Calculated properties

When Pt8Pd2Mn [C2/m, monoclinic] is calculated with r2SCAN, the d ln M/d ln V is 0.51 and the modulus of hydrostatic compression is 236 GPa.